PtSeS on WSe2 was studied in HSE06 with r²SCAN's spin-orbit shift, where its theoretical lower sheet's gap equals 1.72 eV and its theoretical upper sheet's gap equals 2.11 eV.
scandium trialuminide (100)/magnesium hydride (100) was studied in r²SCAN+rVV10, where its shortest distance across equals 1.83 Å and its interface dipole equals -0.123 eV.
Within r²SCAN with HSE06 band edges, Eu on In2AsP(110) (remark: this method failed a lab check: a barrier's change between two contacts on one III–V crystal; this method failed a lab check: a barrier's change between two nitrides or other such compounds on Si or Ge) is found to have an electron barrier of 0.0538 eV and a hole barrier of 0.697 eV.
LaGa2(10-12)/rock-salt niobium nitride (100) was studied in r²SCAN+rVV10, where its work of separation equals 1.74 J/m², its shortest distance across equals 2.12 Å and its contact potential equals 0.792 eV.
Within r²SCAN+rVV10, lead zirconate (001)/cadmium germanium arsenide (100) is found to have a work of separation of 1.08 J/m², a shortest distance across of 1.80 Å and an interface dipole of -0.709 eV.
Ba3In2O6(001) grown on lead selenide (100) was studied in r²SCAN+rVV10 with HSE06 band edges, where its valence offset (film less substrate) equals -2.09 eV and its conduction offset (film less substrate) equals -0.289 eV.
Within r²SCAN+rVV10 with HSE06 band edges, KNdS2(0001) grown on gallium arsenide (111)A, fit 3 (remark: 4f levels left out) is found to have a valence offset (film less substrate) of 0.731 eV and a conduction offset (film less substrate) of 2.50 eV.
sodium chloride (100) grown on neodymium oxytelluride (101), fit 2 was studied in r²SCAN+rVV10 with HSE06 band edges (remark: 4f levels left out), where its valence offset (film less substrate) equals -3.29 eV and its conduction offset (film less substrate) equals 1.22 eV.